Computed values

crystal, symmetry, case, functional, surface energy per unit area [J/m²], experimental value
NaNdPt4, F-43m, (311) surface, r²SCAN+rVV10, 1.8, -
InBF4(012), "Pnma, No. 62", -, r²SCAN+rVV10, 0.2, -
L21 Ni2HfGa(111), -, spin-restricted, r²SCAN, 2.1, -
rocksalt NbC(100), "Fm-3m, No. 225", -, PBEsol, 1.7, NbC (Fm-3m): mean surface energy = 2.35 J/m²
Rh4Al13(010), "C2/m, No. 12", -, r²SCAN, 1.2, -
PdSn, Pnma, (102) surface, r²SCAN, 1.1, -
Ti2CuGa(212), "P4/mmm, No. 123", -, r²SCAN, 2.0, -
Ni25Si9, P-3, "(10-12) surface, no spin", r²SCAN, 2.3, -
La2N(10-14), "R-3m, No. 166", -, r²SCAN+rVV10, 0.8, -
Ba3Pt4As4(017), "Immm, No. 71", -, r²SCAN, 0.6, -
Nb4Au(10-14), "R-3m, No. 166", -, r²SCAN, 2.0, -
ScHf2Sb(010), "Cmcm, No. 63", -, PBEsol, 1.0, -